First-principles data

Task: estimate the RPBE on PBEsol geometries result for substitutional Mg on the Mo site at the 1/2⟨111⟩ 71° mixed dislocation in molybdenum (space group Im-3m) (dislocation with b = 1/2⟨111⟩ lying along ⟨111⟩ in the (110) slip plane, defect–image distance 8.1 Å along the line) (remark: the same calculation in r2SCAN missed its lab check in other metals).
Answer: dislocation binding energy E$_b$ (E$_b$ > 0 means attraction) 0.54 eV

Task: estimate the r²SCAN result for chlorine interstitial at the extrinsic Frank partial in silicon (space group Fd-3m) (Burgers vector 1/3⟨111⟩, line along ⟨110⟩, fault plane (111), core structure: 5/7 ring, with every atom fourfold, one defect per 15.4 Å of line) (remark: this method missed its lab check).
Answer: defect–dislocation binding energy at E$_F$ = E$_V$ + 0.16 eV, positive for attraction 2.17 eV and defect–dislocation binding energy at E$_F$ = E$_V$ + 0.42 eV, positive for attraction 2.17 eV

Q: What does dielectric-dependent r2SCAN hybrid on r2SCAN geometries give for Ni_i at the C-terminated core of the 30° Shockley partial of a basal-plane dislocation in silicon carbide (space group P6$_3$mc) (4H polytype, Burgers vector 1/3⟨1-100⟩, line along ⟨11-20⟩, glide plane (0001), core structure: glide set, with its core atoms paired along the line, one defect per 12.3 Å of line) (remark: the same calculation in r2SCAN missed its lab check in Si; the core shifts or is rebuilt, so it depends on the defects' spacing)?
A: The defect–dislocation binding energy for q = 0, positive for attraction is 1.91 eV.

Q: What does dielectric-dependent r2SCAN hybrid on r2SCAN geometries give for Si on As's site at the As core of the 30° Shockley partial in GaAs (space group F-43m) (Burgers vector 1/6⟨112⟩, line along ⟨110⟩, glide plane (111), core structure: glide set, with its core atoms paired along the line, one defect per 16.0 Å of line) (remark: the same calculation in r2SCAN missed its lab check in Si; includes the potential of a charged line, which depends on the cell)?
A: The defect–dislocation binding energy for q = -1, positive for attraction is 0.65 eV.